{"compound": "MgZn3Sn4As8", "space_group": "P1, No. 1", "method": "HSE06", "formation energy [eV/atom]": -0.29}
{"compound": "NiAl2", "space_group": "Fm-3m, No. 225", "method": "PBEsol", "atomic volume [Å³/atom]": 14.9}